Computed values

At the HSE06 on r2SCAN geometries level, a metal with a share of the trapped electrons at an O vacancy holding one H (charge -1; with two electrons trapped on metals) in amorphous InGaZnO4 of low density (5.24 g/cm³) (remark: such values missed their lab check; a learned potential made the glass; some sites may ionize in a larger cell; most sites are probably less stable than at charge +1) shows a size of the quadrupole coupling C_Q of ⁷¹Ga (highest of 7 sites where that is Ga) of 34.9 MHz and a scatter (1σ) of the size of the quadrupole coupling C_Q of ⁷¹Ga (over 7 sites where that is Ga) of 9.3 MHz. According to transition-state theory on ωB97M-V//r2SCAN+rVV10, the reaction [C2F3O2]* + Mo(CO)6 → [C2F3O2]Mo(CO)5* + CO at a full inhibitor layer of CF3COOH (bound by CF3COOH + OH* → C2O2F3* + H2O; 3.4 per nm²) on amorphous SiO2 with 4.1 OH per nm² (1.45 nm² cell, gas at 10 Pa) (remark: not checked against measurements; an unconfirmed saddle; one patch of a glass that a learned potential made; the slab has a lower form; with estimated vibrations) has a Arrhenius activation energy of the reaction from the adsorbed state (250 °C) of 1.36 eV, a log10 of the rate constant of the reaction from the adsorbed state in s⁻¹ (250 °C) of -0.3, a log10 of the reverse rate constant in s⁻¹ (250 °C) of 8.7 and a log10 of the reaction probability per collision (250 °C) of -11.8.